Computed values

cobaltous bromide (CoBr2) (P-3m1, #164) | rev-vdW-DF2 (remark: open d shells are described poorly without a U) | top of the phonon spectrum, neglecting LO/TO splitting: 195 cm-1 | zero-point vibrational energy (ZPVE): 0.022 eV per atom | molar vibrational entropy at 298 K (per mole of formula units): 125.1 J/(mol K)
pyrite-type silicon diphosphide | rev-vdW-DF2 | top of the phonon spectrum, neglecting LO/TO splitting: 466 cm-1 | zero-point vibrational energy (ZPVE): 0.056 eV per atom | molar vibrational entropy at 298 K (per mole of formula units): 59.4 J/(mol K)
fcc nickel | rev-vdW-DF2 | top of the phonon spectrum, neglecting LO/TO splitting: 301 cm-1 | zero-point vibrational energy (ZPVE): 0.038 eV per atom | molar vibrational entropy at 298 K (per mole of formula units): 27.3 J/(mol K)
wurtzite ZnO (P63mc) | rev-vdW-DF2 (remark: has imaginary modes) | top of the phonon spectrum, neglecting LO/TO splitting: 547 cm-1 | zero-point vibrational energy (ZPVE): 0.056 eV per atom | molar vibrational entropy at 298 K (per mole of formula units): 46.2 J/(mol K)